DFT results

rhombohedral Sr4HgCdSn2 (#166); r²SCAN; volume per atom: 32.8 Å³ per atom